Calculated properties

Compound & Space group & System & Theory & Semilocal ionization energy [eV] & Depth of the conduction band minimum below the vacuum level in semilocal DFT [eV] \\
\hline
Lu2Sc2O4(OH)2Se & R-3m, #166 & (0001) facet & r2SCAN+rVV10 & 2.24 & 0.06 \\